Calculated properties

According to ωB97X-D3(BJ), gaseous Se(SiH3)2⁺ (doublet, cation of: bis(silyl)selenium) has a distance from the selenium centre to a ligand silicon atom of 2.359 Å and a ∠Si–Se–Si of 94 deg.